{"compound": "amorphous InGaZnO4 of low density (5.24 g/cm³)", "system": "Zn atom (bonded to 4 O; 2.99 Å from the defect) at an O vacancy (charge 0; the missing O was bonded to 1 In, 1 Ga and 1 Zn; nearest metals Ga at 1.5 Å, Zn at 1.7 Å, In at 2.3 Å, Zn at 3.0 Å and Zn at 3.2 Å)", "method": "LAK on r2SCAN geometries", "remark": "such values missed their lab check; a learned potential made the glass; the structure isn't a minimum in HSE06", "⁶⁷Zn NQCC (C_Q) [MHz]": -16.8}
{"compound": "amorphous In-Ga-Zn oxide (In:Ga:Zn = 3:1:2)", "system": "Zn atom (bonded to 4 O at 1.92 to 2.02 Å), defect-free, quenched sample 1", "method": "HSE06 on r2SCAN geometries", "remark": "such values missed their lab check; a learned potential made the glass; the sign means little, as η is near 1", "⁶⁷Zn NQCC (C_Q) [MHz]": -11.3}
{"compound": "amorphous InGaZnO_x (In/Ga/Zn molar ratio 2/1/2)", "system": "Zn atom (bonded to 4 O; 3.58 Å from the defect) at an O vacancy holding one H (charge +1; as H on metal; the missing O was bonded to 3 In and 1 Zn; nearest metals Zn at 1.8 Å, In at 2.2 Å, In at 2.4 Å, In at 2.6 Å and In at 3.2 Å)", "method": "LAK on r2SCAN geometries", "remark": "such values missed their lab check; a learned potential made the glass", "⁶⁷Zn NQCC (C_Q) [MHz]": -26.8}
{"compound": "amorphous InGaZnO_x (In/Ga/Zn molar ratio 1/3/2)", "system": "Zn atom (bonded to 4 O and 1 H; to 4 O without the defect; 1.76 Å from the defect) at interstitial H (charge -1; as H on metal; nearest metals Ga at 1.6 Å, Zn at 1.8 Å, Ga at 3.0 Å, Ga at 3.3 Å and Zn at 3.4 Å)", "method": "LAK on r2SCAN geometries", "remark": "such values missed their lab check; a learned potential made the glass; usually not the lowest form at this charge", "⁶⁷Zn NQCC (C_Q) [MHz]": -20.0}
{"compound": "amorphous In-Zn mixed oxide with a molar In-to-Zn ratio of 1:1", "system": "Zn atom (neighbours O at 1.91, 1.97, 2.07 and 2.08 Å; nearest metal Zn at 2.89 Å; 2.45 Å from the defect) at interstitial H (charge +1; as a hydroxyl; nearest metals Zn at 2.5 Å, Zn at 2.6 Å, Zn at 2.6 Å, Zn at 2.7 Å and Zn at 2.7 Å)", "method": "HSE06 on r2SCAN geometries", "remark": "such values missed their lab check; a learned potential made the glass; the structure isn't a minimum in HSE06; includes a lasting rearrangement of the glass", "⁶⁷Zn NQCC (C_Q) [MHz]": 20.5, "η (EFG)": 0.48}
{"compound": "amorphous InGaZnO_x (In/Ga/Zn molar ratio 1/3/6)", "system": "Zn atom (bonded to 3 O; 3.34 Å from the defect) at an O vacancy holding one H (charge -1; as H on metal; the missing O was bonded to 1 Ga and 2 Zn; nearest metals Ga at 1.5 Å, Zn at 1.7 Å, Zn at 1.8 Å, Zn at 2.7 Å and Ga at 3.3 Å)", "method": "r²SCAN", "remark": "such values missed their lab check; a learned potential made the glass; metals trap two of the electrons, and in HSE06 such forms are almost never as stable as charge +1", "⁶⁷Zn NQCC (C_Q) [MHz]": 56.5, "η (EFG)": 0.08}
{"compound": "amorphous InGaZnO_x (In/Ga/Zn molar ratio 1/1/4)", "system": "Zn atom (bonded to 4 O at 1.89 to 2.32 Å), quenched structure 4, no defects", "method": "r²SCAN", "remark": "such values missed their lab check; a learned potential made the glass", "⁶⁷Zn NQCC (C_Q) [MHz]": 37.1, "η (EFG)": 0.53}
{"compound": "amorphous Ga-Zn mixed oxide with a molar Ga-to-Zn ratio of 1:5", "system": "Zn atom (bonded to 4 O; 3.54 Å from the defect) at an O vacancy (charge +2; the missing O was bonded to 4 Zn; nearest metals Zn at 2.1 Å, Zn at 2.3 Å, Zn at 2.3 Å, Zn at 2.4 Å and Zn at 2.9 Å)", "method": "LAK on r2SCAN geometries", "remark": "such values missed their lab check; a learned potential made the glass; the sign means little, as η is near 1", "⁶⁷Zn NQCC (C_Q) [MHz]": -26.6}
{"compound": "amorphous In-Zn mixed oxide with a molar In-to-Zn ratio of 1:3", "system": "Zn atom (bonded to 5 O at 2.02 to 2.36 Å), quenched structure 2, no defects", "method": "r²SCAN", "remark": "such values missed their lab check; a learned potential made the glass", "⁶⁷Zn NQCC (C_Q) [MHz]": 15.5, "η (EFG)": 0.74}
{"compound": "amorphous In-Zn mixed oxide with a molar In-to-Zn ratio of 1:5", "system": "Zn atom (bonded to 3 O and 1 H; to 4 O without the defect; 1.84 Å from the defect) at an O vacancy holding one H (charge +1; as H on metal; the missing O was bonded to 1 In and 3 Zn; nearest metals Zn at 1.9 Å, Zn at 2.0 Å, In at 2.4 Å, Zn at 2.8 Å and Zn at 3.1 Å)", "method": "r²SCAN", "remark": "such values missed their lab check; a learned potential made the glass; the sign means little, as η is near 1", "⁶⁷Zn NQCC (C_Q) [MHz]": -28.1, "η (EFG)": 0.97}
{"compound": "amorphous InGaZnO_x (In/Ga/Zn molar ratio 1/1/2)", "system": "Zn atom (neighbours O at 1.90, 1.98, 1.98 and 1.99 Å; nearest metal In at 3.01 Å; 2.33 Å from the defect) at interstitial H (charge +1; as a hydroxyl; nearest metals Zn at 2.3 Å, In at 2.6 Å, In at 2.8 Å, Ga at 2.8 Å and Zn at 3.3 Å)", "method": "LAK on r2SCAN geometries", "remark": "such values missed their lab check; a learned potential made the glass", "⁶⁷Zn NQCC (C_Q) [MHz]": 13.0, "η (EFG)": 0.82}
{"compound": "amorphous InGaZnO_x (In/Ga/Zn molar ratio 4/2/3)", "system": "Zn atom (bonded to 4 O at 1.91 to 2.08 Å), quenched structure 5, no defects", "method": "r2SCAN with semicore states", "remark": "such values missed their lab check; a learned potential made the glass", "⁶⁷Zn NQCC (C_Q) [MHz]": -20.0}